{"formula": "the gas-phase reaction AlCl3(AsH3) → AlCl3 + AsH3", "xc": "a collision-limit estimate on ωB97M-V//PBE0-D3(BJ)", "remark": "not checked against measurements", "log10 of the upper limit to the high-pressure-limit rate constant (s⁻¹) at 200 °C": 10.6, "log10 of the upper limit to the high-pressure-limit rate constant (s⁻¹) at 300 °C": 11.7, "log10 of the upper limit to the high-pressure-limit rate constant (s⁻¹) at 400 °C": 12.5}
{"formula": "amorphous InGaZnO_x (In/Ga/Zn molar ratio 1/3/6)", "case": "O atom (bonded to 1 In and 2 Ga; 2.81 Å from the defect) at interstitial H (charge -1; as a hydroxyl; nearest metals Zn at 2.4 Å, Zn at 2.4 Å, Zn at 2.6 Å, Ga at 2.7 Å and Ga at 2.8 Å)", "xc": "r2SCAN", "remark": "not checked against measurements; a learned potential made the glass; metals trap two of the electrons, and in HSE06 such forms are almost never as stable as charge +1; includes a lasting rearrangement of the glass; without the cell's charged background, about 0.2 eV higher per unit of positive charge; with the core hole its sign may differ", "ΔE_B(O 1s, initial state) with respect to the pristine-film O average [eV]": 0.39, "initial-state O 1s core-level binding energy shift relative to the same atom in the defect-free structure [eV]": -0.16}